{"formula": "monoclinic HfO2(-111) fluorinated to 18.3 F atoms/nm²", "case": "surface Hf atom (bonded to 4 F and 4 O; 2.3 Å below the adsorbate-free surface's top heavy atom) beside intact adsorbed HF, θ = 0.76 nm⁻²", "xc": "PBEsol ΔSCF on r2SCAN+rVV10 geometries", "remark": "its lab check passed, but had no case like this; the surface is metastable, as it has a lower form; a bond of the surface opens; less sure for a transition metal in a compound", "hafnium 4f7/2 core-electron binding energy shift (ΔCEBE) from the same level in the substrate [eV]": 1.18}